Computed values

r2SCAN meta-GGA predicts that PTeI (space group P3m1) has a mean electron mass of 0.35 m_e.
r2SCAN meta-GGA gives PbSi5O12 (space group C2/m, no. 12) a mean electron mass of 0.50 m_e.
r2SCAN meta-GGA predicts that SbAsTe3 (space group P3m1, no. 156) has a mean electron mass of 0.13 m_e.
r2SCAN meta-GGA predicts that Ac2O2Te (space group I4/mmm, no. 139) has a mean electron mass of 0.45 m_e.
r2SCAN meta-GGA gives BaSrO2 (barium strontium oxide) (space group I4_1/amd, no. 141) a mean electron mass of 0.53 m_e.
r2SCAN meta-GGA gives 8H-ZnS (space group P63mc) a mean electron mass of 0.21 m_e. When ZnS (hexagonal (C6v)) is measured, the electron mass is 0.28 m_e (single crystal).
r2SCAN+D4 gives ZnMoO2Br4 (space group C2, no. 5) a mean electron mass of 5.55 m_e.
r2SCAN meta-GGA gives strontium orthogermanate (Sr2GeO4) (space group I4/mmm, no. 139) a mean electron mass of 0.43 m_e.
r2SCAN+rVV10 gives W2KrS4 (space group P-6m2, no. 187) a mean electron mass of 0.47 m_e.
r2SCAN meta-GGA gives ZnAlAsSe (space group R3m, no. 160) a mean electron mass of 0.15 m_e.
r2SCAN meta-GGA predicts that beta-gallium(II) selenide (space group P6_3/mmc, no. 194) has a mean electron mass of 0.24 m_e. Experiment gives it an electron mass of 0.5 m_e (hexagonal, in the basal plane).
r2SCAN+rVV10 gives Ga3AsTe2Br2 (space group P3m1, no. 156) a mean electron mass of 0.18 m_e.
r2SCAN+rVV10 gives KBaP (space group F-43m) a mean electron mass of 0.81 m_e.
r2SCAN meta-GGA predicts that K3HTe (space group Pm-3m, no. 221) has a mean electron mass of 0.49 m_e.
r2SCAN+D4 gives Ge5Te4S (space group R3m) a mean electron mass of 0.21 m_e.
r2SCAN meta-GGA predicts that YAgTe2 (space group P3m1) has a mean electron mass of 0.72 m_e.